{"compound": "SiH4", "space_group": "Cmcm", "system": "on the lattice of GeH4", "method": "DFT-PBEsol", "mean distance to the nearest neighbour [Å]": 1.071, "mean distance from the Si site to its 3 nearest neighbours [Å]": 2.204}
{"compound": "rhombohedral SnSSe", "space_group": "R3m", "system": "on the lattice of WSSe", "method": "PBE+D3(BJ)", "mean distance to the nearest neighbour [Å]": 2.648, "mean distance from the Sn site to its 6 nearest neighbours [Å]": 2.697}
{"compound": "orthorhombic Al2AsSbO8", "space_group": "P222", "system": "on the lattice of Al2AsPO8", "method": "PBE+D3(BJ)", "mean distance to the nearest neighbour [Å]": 1.775, "mean distance from the Sb site to its 4 nearest neighbours [Å]": 1.895}
{"compound": "Ga2SeS", "system": "isolated sheet, -1% biaxial strain in its plane", "method": "DFT-PBEsol", "mean distance to the nearest neighbour [Å]": 2.398, "height between the outermost atoms [Å]": 4.765, "shortest distance from Ga to its first shell of neighbours [Å]": 2.359, "longest distance from Ga to its first shell of neighbours [Å]": 2.443}
{"compound": "orthorhombic ZrTaGe2", "space_group": "Pmm2", "system": "-2.4% uniaxial strain along [010], other dimensions held", "method": "DFT-PBEsol", "mean distance to the nearest neighbour [Å]": 2.734, "shortest distance from Ta to its first shell of neighbours [Å]": 2.709, "longest distance from Ta to its first shell of neighbours [Å]": 3.096}
{"compound": "L10 iron platinum", "space_group": "P4/mmm", "system": "+1.5% biaxial strain in the (001) plane, other dimensions held", "method": "DFT-PBEsol", "mean distance to the nearest neighbour [Å]": 2.678, "shortest distance from Pt to its first shell of neighbours [Å]": 2.678, "longest distance from Pt to its first shell of neighbours [Å]": 2.726}
{"compound": "orthorhombic HfV", "space_group": "Cmmm", "system": "on the lattice of TaV", "method": "DFT-PBE", "mean distance to the nearest neighbour [Å]": 2.702, "mean distance from the Hf site to its 8 nearest neighbours [Å]": 2.755}
{"compound": "SnGeHf2O6", "system": "isolated sheet, +0.5% biaxial strain in its plane", "method": "DFT-r2SCAN", "mean distance to the nearest neighbour [Å]": 2.047, "height between the outermost atoms [Å]": 4.218, "shortest distance from Ge to its first shell of neighbours [Å]": 1.992, "longest distance from Ge to its first shell of neighbours [Å]": 1.992}
{"compound": "cubic Hg4Se3S", "space_group": "P-43m", "system": "+2.4% biaxial strain in the (001) plane, other dimensions held", "method": "DFT-PBEsol", "mean distance to the nearest neighbour [Å]": 2.643, "shortest distance from S to its first shell of neighbours [Å]": 2.611, "longest distance from S to its first shell of neighbours [Å]": 2.611}
{"compound": "PbGeSSe", "space_group": "Pm", "system": "on the lattice of SnGeSSe", "method": "rev-vdW-DF2", "mean distance to the nearest neighbour [Å]": 2.643, "mean distance from the Pb site to its 3 nearest neighbours [Å]": 2.830}
{"compound": "orthorhombic Hf3SiO8", "space_group": "Immm", "system": "+1.6% uniaxial strain along [010], other dimensions held", "method": "DFT-PBEsol", "mean distance to the nearest neighbour [Å]": 1.914, "shortest distance from Si to its first shell of neighbours [Å]": 1.821, "longest distance from Si to its first shell of neighbours [Å]": 1.911}
{"compound": "anatase TiO2", "space_group": "I41/amd", "system": "+2.4% uniaxial strain along [001], other dimensions held", "method": "DFT-PBEsol", "mean distance to the nearest neighbour [Å]": 1.937, "shortest distance from O to its first shell of neighbours [Å]": 1.937, "longest distance from O to its first shell of neighbours [Å]": 2.003}